Simulation summary

Cu2FeInS4 (space group I-42m)
functional: r2SCAN
rms displacement along one axis at 298 K (Cu): 0.123 Å
rms displacement along one axis at 298 K (Fe): 0.098 Å
rms displacement along one axis at 298 K (In): 0.105 Å
rms displacement along one axis at 298 K (S): 0.099 Å

GePO3F (space group P2_1/c, monoclinic)
functional: r²SCAN+rVV10
rms displacement along one axis at 298 K (Ge): 0.116 Å
rms displacement along one axis at 298 K (P): 0.101 Å
rms displacement along one axis at 298 K (O): 0.126 Å
rms displacement along one axis at 298 K (F): 0.146 Å

CdAsP (space group I2_12_12_1, orthorhombic)
functional: r2SCAN
rms displacement along one axis at 298 K (Cd): 0.124 Å
rms displacement along one axis at 298 K (As): 0.094 Å
rms displacement along one axis at 298 K (P): 0.095 Å

Sr2GeSe4 (space group Ama2)
functional: r²SCAN+rVV10
rms displacement along one axis at 298 K (Sr): 0.139 Å
rms displacement along one axis at 298 K (Ge): 0.103 Å
rms displacement along one axis at 298 K (Se): 0.118 Å

Ba2LaMnSe5 (space group Cmc21)
functional: r²SCAN+rVV10
rms displacement along one axis at 298 K (Ba): 0.114 Å
rms displacement along one axis at 298 K (La): 0.108 Å
rms displacement along one axis at 298 K (Mn): 0.127 Å
rms displacement along one axis at 298 K (Se): 0.123 Å

ordered Ge0.5Si0.5S2 (space group I-4, tetragonal)
functional: r2SCAN
rms displacement along one axis at 298 K (Ge): 0.095 Å
rms displacement along one axis at 298 K (Si): 0.094 Å
rms displacement along one axis at 298 K (S): 0.111 Å

CaNbSi2O7 (space group C2, monoclinic)
functional: r2SCAN
rms displacement along one axis at 298 K (Ca): 0.095 Å
rms displacement along one axis at 298 K (Nb): 0.060 Å
rms displacement along one axis at 298 K (Si): 0.063 Å
rms displacement along one axis at 298 K (O): 0.086 Å

BaGa2SiS6 (space group P1, triclinic)
functional: r2SCAN
rms displacement along one axis at 298 K (Ba): 0.144 Å
rms displacement along one axis at 298 K (Ga): 0.100 Å
rms displacement along one axis at 298 K (Si): 0.093 Å
rms displacement along one axis at 298 K (S): 0.107 Å

BaMoSbO6 (space group P312, trigonal)
functional: r²SCAN+U
rms displacement along one axis at 298 K (Ba): 0.106 Å
rms displacement along one axis at 298 K (Mo): 0.076 Å
rms displacement along one axis at 298 K (Sb): 0.076 Å
rms displacement along one axis at 298 K (O): 0.101 Å

manganese(IV) carbonate (space group P2_1/c, monoclinic)
functional: r²SCAN+U
rms displacement along one axis at 298 K (Mn): 0.068 Å
rms displacement along one axis at 298 K (C): 0.076 Å
rms displacement along one axis at 298 K (O): 0.091 Å

Si5H8Cl4 (space group I-4, tetragonal)
functional: r²SCAN+rVV10
rms displacement along one axis at 298 K (Si): 0.149 Å
rms displacement along one axis at 298 K (H): 0.236 Å
rms displacement along one axis at 298 K (Cl): 0.174 Å

CdGa4As4S (space group R3m, rhombohedral)
functional: r2SCAN
rms displacement along one axis at 298 K (Cd): 0.121 Å
rms displacement along one axis at 298 K (Ga): 0.096 Å
rms displacement along one axis at 298 K (As): 0.090 Å
rms displacement along one axis at 298 K (S): 0.104 Å

BaGa2SiSe6 (space group P1, triclinic)
functional: r²SCAN+rVV10
rms displacement along one axis at 298 K (Ba): 0.149 Å
rms displacement along one axis at 298 K (Ga): 0.106 Å
rms displacement along one axis at 298 K (Si): 0.099 Å
rms displacement along one axis at 298 K (Se): 0.111 Å

EuSnTeO6 (space group P312, trigonal)
functional: r2SCAN
rms displacement along one axis at 298 K (Eu): 0.085 Å
rms displacement along one axis at 298 K (Sn): 0.070 Å
rms displacement along one axis at 298 K (Te): 0.065 Å
rms displacement along one axis at 298 K (O): 0.090 Å

SrCu2GeS4 (space group C2)
functional: r2SCAN
rms displacement along one axis at 298 K (Sr): 0.117 Å
rms displacement along one axis at 298 K (Cu): 0.154 Å
rms displacement along one axis at 298 K (Ge): 0.096 Å
rms displacement along one axis at 298 K (S): 0.108 Å

disodium hexafluorotitanate (space group P321, trigonal)
functional: r2SCAN
rms displacement along one axis at 298 K (Na): 0.135 Å
rms displacement along one axis at 298 K (Ti): 0.116 Å
rms displacement along one axis at 298 K (F): 0.152 Å

In3CrF6 (space group R-3, rhombohedral)
functional: r²SCAN+U
rms displacement along one axis at 298 K (In): 0.186 Å
rms displacement along one axis at 298 K (Cr): 0.124 Å
rms displacement along one axis at 298 K (F): 0.167 Å

Ba2BiMnS5 (space group Cmc2_1, orthorhombic)
functional: r²SCAN+rVV10
rms displacement along one axis at 298 K (Ba): 0.106 Å
rms displacement along one axis at 298 K (Bi): 0.110 Å
rms displacement along one axis at 298 K (Mn): 0.109 Å
rms displacement along one axis at 298 K (S): 0.115 Å

copper indium ditelluride (space group Pmn2_1, orthorhombic)
functional: r²SCAN+rVV10
rms displacement along one axis at 298 K (Cu): 0.139 Å
rms displacement along one axis at 298 K (In): 0.131 Å
rms displacement along one axis at 298 K (Te): 0.118 Å

PbB5O7F3 (space group Cmc2_1, orthorhombic)
functional: r2SCAN
rms displacement along one axis at 298 K (Pb): 0.100 Å
rms displacement along one axis at 298 K (B): 0.095 Å
rms displacement along one axis at 298 K (O): 0.109 Å
rms displacement along one axis at 298 K (F): 0.140 Å

Mn2P2S7 (space group C2, monoclinic)
functional: r2SCAN
rms displacement along one axis at 298 K (Mn): 0.135 Å
rms displacement along one axis at 298 K (P): 0.109 Å
rms displacement along one axis at 298 K (S): 0.132 Å

MgS (space group R3m)
functional: r2SCAN
rms displacement along one axis at 298 K (Mg): 0.111 Å

LiSbS2 (space group C2/c, monoclinic)
functional: r2SCAN
rms displacement along one axis at 298 K (Li): 0.246 Å
rms displacement along one axis at 298 K (Sb): 0.124 Å
rms displacement along one axis at 298 K (S): 0.147 Å

Ni2ZrSnO6 (space group R3, rhombohedral)
functional: r²SCAN+U
rms displacement along one axis at 298 K (Ni): 0.066 Å
rms displacement along one axis at 298 K (Zr): 0.060 Å
rms displacement along one axis at 298 K (Sn): 0.056 Å
rms displacement along one axis at 298 K (O): 0.072 Å